GaP, complex formed by a magnesium dopant on a gallium site and an oxygen dopant on a phosphorus site, charge -1, spin 1/2, about Cs symmetry, nucleus: P with 4 Ga at 2.35 to 2.36 Å, 5.95 Å from the atom with the most spin, mean of 2 alike / DD-PBE0 on HSE06 geometries (remark: the isotropic part lacks core polarization) / isotropic ³¹P hyperfine coupling a: 67.6 MHz / axial ³¹P hyperfine coupling b (A∥ = a + 2b): 5.75 MHz